Calculated properties

Calculations on NaAuBr4 [P21/c] with r2SCAN+rVV10 yield an unsigned quadrupole coupling constant (QCC) of Au of 9.93 MHz and a highest ν$_{NQR}$(Au) of 5.52 MHz.

Calculations on monoclinic La$_{6}$PtTe$_{5}$ [C2/m] with r2SCAN+rVV10 yield a zz component of the Pt electric-field-gradient tensor in its principal axis system of -18.4 ×10²¹ V/m² and an EFG asymmetry parameter η at the Pt site of 0.29.

With HSE06 with spin–orbit coupling, we obtain for CB electrons in orthorhombic MgOs$_{3}$B$_{4}$ [Cmcm] a thermoelectric power (TEP) at 300 K with doping of 1e+18 per cubic centimetre of 0 μV K⁻¹, a thermoelectric power (TEP) at 300 K with doping of 1e+19 per cubic centimetre of 0 μV K⁻¹ and a thermoelectric power (TEP) at 300 K with doping of 1e+21 per cubic centimetre of 3 μV K⁻¹.

With r2SCAN, we obtain for tetragonal SrCu$_{2}$(BO$_{3}$)$_{2}$ [I$\bar{4}$2m] (temperature: 300 K) a four-phonon percentage of the total scattering rate of heat-carrying phonons of 28 and a percentage contribution of tunneling to thermal conductivity of 26.

Calculations on W on Ta's site in double perovskite Ba2ScTaO6 [Fm-3m] with r2SCAN with HSE06 band edges (remark: further charges may be stable) yield a transition level ε(0/1+) measured from the VBM of 3.86 eV, a transition level ε(0/1+) measured down from the CBM of 0.80 eV, a transition level ε(1-/0) measured from the VBM of 4.14 eV, a transition level ε(1-/0) measured down from the CBM of 0.52 eV, a transition level ε(2-/1-) measured from the VBM of 4.36 eV and a transition level ε(2-/1-) measured down from the CBM of 0.29 eV.

With r2SCAN+rVV10, we obtain for monoclinic CsAuAsS$_{3}$ [C2/m] an unsigned quadrupole coupling constant (QCC) of Au of 713 MHz, a highest ν$_{NQR}$(Au) of 357 MHz and an EFG asymmetry parameter η at the As site of 0.18.

With r2SCAN shifted to the HSE06 gap, we obtain for triclinic K$_{2}$Os(OH)$_{6}$ [P$\bar{1}$] a RI (long-wavelength limit) of 1.74, an ε$_{inf}$ of 3.04, an index of refraction at 589 nm of 1.79, a Δn (long-wavelength limit) of 0.051, a birefringence value (Δn) at λ = 589 nm of 0.075 and a threshold energy for direct absorption of 1 per micrometer of 2.44 eV.

Calculations on triclinic Y$_{6}$NiBr$_{10}$ [P$\bar{1}$] with r2SCAN with spin–orbit coupling (remark: The undoped crystal's own electrons and holes change the coefficient by 10 μV/K or more up to 10¹⁹ per cm³ at 600 K and up to 10²⁰ at 900 K, and the second set's often at heavier doping and lower temperature too. Those values, of which some even have their sign reversed, hang on the gap, and on giving electrons and holes the same relaxation time. r2SCAN usually makes a gap too narrow. HSE06 gives these bands a gap of 0.86 eV) yield an undoped Seebeck coefficient along the best-conducting direction at 900 K of -261 μV K⁻¹ and a Seebeck coeff. (intrinsic, 2nd most conductive direction, 900 K) of -260 μV K⁻¹.

With r2SCAN, we obtain for orthorhombic ZrPd$_{5}$Au$_{2}$ [Pbam] an unsigned quadrupole coupling constant (QCC) of Au of 127 MHz and a highest ν$_{NQR}$(Au) of 64.0 MHz.

Calculations on tungsten incorporated on the tantalum sublattice in hexagonal Sr$_{4}$Ta$_{2}$O$_{9}$ [P6$_{3}$/m] with DD-RSH-CAM yield a transition level ε(3-/2-) measured from the VBM of 6.72 eV and a transition level ε(3-/2-) measured down from the CBM of 0.89 eV.

Calculations on electrons in AuSb2S2 [P21/m] with r2SCAN with spin–orbit coupling (remark: The undoped crystal's own electrons and holes change the coefficient by 10 μV/K or more up to 10²¹ per cm³ at 300 K, up to 10²¹ at 600 K and up to 10²¹ at 900 K, and the second set's often at heavier doping and lower temperature too. Those values, of which some even have their sign reversed, hang on the overlap, and on giving electrons and holes the same relaxation time. r2SCAN can close a real gap. HSE06 gives these bands no gap) yield a thermoelectric power (TEP) at 900 K with doping of 1e+18 per cubic centimetre of 5 μV K⁻¹, a thermoelectric power (TEP) at 900 K with doping of 1e+19 per cubic centimetre of 5 μV K⁻¹ and a thermoelectric power (TEP) at 900 K with doping of 1e+20 per cubic centimetre of 5 μV K⁻¹.

With HSE06, we obtain for triclinic Co(CO$_{3}$)(O$_{2}$) [P1] a computed direct band gap of 3.16 eV.

Calculations on Nb2Fe3Pt4 [C2/m] with r2SCAN with spin–orbit coupling yield an orbital magnetic moment of niobium with spins along [0.56 0 1] of -0.014 Bohr magnetons and a Nb orbital magnetic moment (spin quantization axis along b) of -0.011 Bohr magnetons.

With r2SCAN+U, we obtain for a configurationally random alloy of Ni$_{0.75}$Mg$_{0.25}$TiO$_{3}$ [R$\bar{3}$] a mixing enthalpy ΔH$_{mix}$ of -0.9 meV per atom, an enthalpic interaction parameter of -0.025 eV per shared site and a spin magnetisation per atom of 0.00 μ_B/atom.

Calculations on interstitial Ag in amorphous La2Si2O7 (mean over sites) with HSE06 (remark: this method missed its lab check; a learned potential made the glass; only 3 of 6 sites gave a value; often inside a band) yield an E$_{vert}$(+2→+3) referenced to the valence band maximum of -0.84 eV and a vertical transition level (+2 → +3), depth below the conduction band minimum of 6.62 eV.

Calculations on hexagonal La$_{6}$FeGa$_{2}$ [P$\bar{6}$2m] with r2SCAN with spin–orbit coupling yield a MAE/V of -0.064 MJ/m³ and a magnetic anisotropy ΔE of -0.11 meV per magnetic atom.

With HSE06, we obtain for copper incorporated on the indium site in melt-quenched amorphous InGaZnO (atomic ratio In:Ga:Zn:O = 14.3:14.3:14.3:57.1) (averaged over sites) (remark: this method failed its lab check; a learned potential made the glass; often metastable) a transition level ε(2-/1-) measured from the VBM of 3.60 eV and a transition level ε(2-/1-) measured down from the CBM of -0.91 eV.

Calculations on Ag2HgSiO4 [Fmm2] with r2SCAN yield a zz component of the Hg electric-field-gradient tensor in its principal axis system of -31.4 ×10²¹ V/m², an EFG asymmetry parameter η at the Hg site of 0.69, an unsigned quadrupole coupling constant (QCC) of Hg of 294 MHz and a highest ν$_{NQR}$(Hg) of 158 MHz.

With HSE06 with spin–orbit coupling, we obtain for hole carriers in rhombohedral Sb$_{2}$Se$_{2}$S [R$\bar{3}$m] a thermoelectric power (TEP) at 900 K with doping of 1e+21 per cubic centimetre of 115 μV K⁻¹.

With r2SCAN with spin–orbit coupling, we obtain for Ta3CrB8 [P6/mmm] a Cr orbital moment for magnetization along the c axis of 0.022 Bohr magnetons and a Cr orbital moment for magnetization along the a axis of -0.008 Bohr magnetons.

With r2SCAN+U+rVV10 shifted to the HSE06 gap, we obtain for triclinic Ni(CO$_{3}$)(O$_{2}$) [P1] a n (λ = 589 nm, E at 38° to a) of 1.62, a principal refractive index at 589 nm (axis inclined 50° to c) of 1.76 and a refractive index for 589 nm light polarised at an angle of 32° to the b-axis of 1.96.

With HSE06, we obtain for triclinic FrVS$_{3}$ [P$\bar{1}$] a computed band gap of 1.61 eV.

With r2SCAN with HSE06 band edges, we obtain for interstitial K in KAgO [I4/mmm] (in the growth that favours it most) a defect formation energy at the valence band maximum (q = +1) of -0.76 eV.

Calculations on NiIrSn2 [Pnnm] with r2SCAN yield an unsigned quadrupole coupling constant (QCC) of Ir of 458 MHz and a highest ν$_{NQR}$(Ir) of 243 MHz.

With r2SCAN, we obtain for monoclinic SrCa$_{2}$Al$_{2}$ [C2/m] a convex hull distance ΔE$_{hull}$ of 69 meV per atom, a crystal binding energy relative to isolated atoms of 2.79 eV/atom, a density of states at the Fermi level of 0.66 per eV per atom, a band-structure Sommerfeld coefficient γ$_{band}$ of 7.75 mJ/(mol K²) and a ρ of 2.14 g/cm³.

Calculations on the 197Au Mössbauer spectrum of CrNi6Au [P4/mmm] with r2SCAN yield an EFG asymmetry parameter η at the Au site of 0.00.

Calculations on CB electrons in orthorhombic Ba$_{2}$CaPd$_{3}$O$_{6}$ [Fmmm] with HSE06 with spin–orbit coupling yield a thermoelectric power (TEP) at 900 K with doping of 1e+18 per cubic centimetre of -812 μV K⁻¹, a thermoelectric power (TEP) at 900 K with doping of 1e+19 per cubic centimetre of -614 μV K⁻¹, a thermoelectric power (TEP) at 900 K with doping of 1e+20 per cubic centimetre of -415 μV K⁻¹ and a thermoelectric power (TEP) at 900 K with doping of 1e+21 per cubic centimetre of -215 μV K⁻¹.

With DD-RSH-CAM, we obtain for interstitial Sn in alpha-SnS [Pnma] a transition level ε(3+/4+) measured from the VBM of 0.13 eV, a transition level ε(3+/4+) measured down from the CBM of 0.95 eV, a transition level ε(2+/3+) measured from the VBM of 0.15 eV, a transition level ε(2+/3+) measured down from the CBM of 0.93 eV, a transition level ε(0/2+) measured from the VBM of 0.74 eV and a transition level ε(0/2+) measured down from the CBM of 0.35 eV.

With HSE06 with spin–orbit coupling, we obtain for hole carriers in orthorhombic ZnSiO$_{3}$ [Ibam] (remark: The holes are so heavy that they may hop rather than move in bands, which the calculation assumes) a thermoelectric power (TEP) at 300 K with doping of 1e+18 per cubic centimetre of 816 μV K⁻¹, a thermoelectric power (TEP) at 300 K with doping of 1e+19 per cubic centimetre of 618 μV K⁻¹, a thermoelectric power (TEP) at 300 K with doping of 1e+20 per cubic centimetre of 419 μV K⁻¹ and a thermoelectric power (TEP) at 300 K with doping of 1e+21 per cubic centimetre of 223 μV K⁻¹.

With HSE06, we obtain for the (110) monoclinic FeCr$_{2}$Se$_{4}$ surface [C2/m] (outermost layer Se, subsurface Cr, from the bulk band edges) a surface EA of 4.54 eV.

With r2SCAN, we obtain for AgIrS2 [R-3m] a zz component of the Ir electric-field-gradient tensor in its principal axis system of 13.8 ×10²¹ V/m², an EFG asymmetry parameter η at the Ir site of 0.00, an unsigned quadrupole coupling constant (QCC) of Ir of 273 MHz and a highest ν$_{NQR}$(Ir) of 137 MHz.

Calculations on the 197Au Mössbauer spectrum of monoclinic Pb$_{2}$AuNpO$_{8}$ [C2/m] with r2SCAN yield an Au Mössbauer ΔE$_{Q}$ of -0.74 mm/s, a zz component of the Au electric-field-gradient tensor in its principal axis system of -6.68 ×10²¹ V/m² and an EFG asymmetry parameter η at the Au site of 0.49.